Calculated properties

Calculations on a complex of the vacancy and the vacancy in diamond cubic elemental silicon (space group Fd-3m) (charge -1, spin 1/2, about Cs symmetry, nucleus: Si with 3 Si at 2.34 to 2.35 Å, with the most spin) with DD-PBE0 on HSE06 geometries (remark: the ground state is unsure; may not be the lowest state of this charge; may be spin-contaminated; not the lowest state that a search found) yield a local spin population from Voronoi analysis of 0.320 electrons.
With DD-PBE0 on HSE06 geometries, we obtain for Zr on Hf's site in monoclinic HfO2 (space group P21/c) (charge -1, spin 1/2, about C1 symmetry, nucleus: Hf with 7 O at 2.07 to 2.25 Å, 3.32 Å from the atom with the most spin) a local spin population from Voronoi analysis of 0.083 electrons.
With PBEsol on HSE06 geometries, we obtain for nickel incorporated on the silicon sublattice in 4H-carborundum (4H polytype, charge -2, spin 1, on the hexagonal site of Si, about C3v symmetry, nucleus: Ni with 4 C at 2.01 to 2.03 Å, part of the defect and with the most spin) a local spin population from Voronoi analysis of 1.121 electrons.
With r²SCAN on HSE06 geometries, we obtain for titanium in an interstitial position in beta-trisilicon tetranitride (charge 0, spin 1, about Ci symmetry, nucleus: Si with 4 N at 1.72 to 1.76 Å, 2.8 Å from the atom with the most spin, mean of 2 alike) (remark: this charge is never the stable one) a local spin population from Voronoi analysis of 0.030 electrons.
Calculations on a complex of phosphorus incorporated on the silicon sublattice and a vacancy on the silicon sublattice in α-quartz silicon(IV) oxide (space group P3_221) (charge 0, spin 1/2, about C1 symmetry, nucleus: Si with 4 O at 1.61 to 1.62 Å, 3.11 Å from the atom with the most spin) with PBEsol on HSE06 geometries yield a local spin population from Voronoi analysis of 0.000 electrons.